compound & symmetry & system & method & remark & result \\
\hline
Mo (molybdenum) & Im-3m & periodically ordered alloy containing 1 Ni_Mo per 16 Mo lattice sites, neutral Mo$_{15}$Ni supercell, space group Pm-3m, uniaxial tension along [100], transverse stresses relaxed & r2SCAN meta-GGA & - & lateral strain ε$_{lat}$ parallel to [010] at 12.5% axial extension -3.7 %; lateral strain ε$_{lat}$ parallel to [010] at 13.8% axial extension -4.2 %; lateral strain ε$_{lat}$ parallel to [010] at 15% axial extension -4.8 % \\
W & Im-3m & ordered alloy with Au on 1 of 16 W sites, neutral W15Au cell of symmetry Pm-3m, in tension along [100], other stresses relaxed & r2SCAN meta-GGA & - & lateral strain normal to both the tensile axis and [010] at 1% elongation -0.3 %; lateral strain normal to both the tensile axis and [010] at 2.5% elongation -0.8 %; lateral strain normal to both the tensile axis and [010] at 5% elongation -1.5 %; lateral strain normal to both the tensile axis and [010] at 7.5% elongation -2.3 %; lateral strain normal to both the tensile axis and [010] at 10% elongation -3.2 %; lateral strain normal to both the tensile axis and [010] at 12.5% elongation -4.1 % \\
BP (boron phosphide) & F-43m & stretched along [100], otherwise unconstrained & r2SCAN meta-GGA & past the first instability in r2SCAN & lateral strain normal to both the tensile axis and [010] at 30% elongation -0.4 %; lateral strain normal to both the tensile axis and [010] at 32.5% elongation -0.3 %; lateral strain normal to both the tensile axis and [010] at 35% elongation -0.5 %; lateral strain normal to both the tensile axis and [010] at 37.5% elongation -0.4 %; lateral strain normal to both the tensile axis and [010] at 40% elongation -0.9 % \\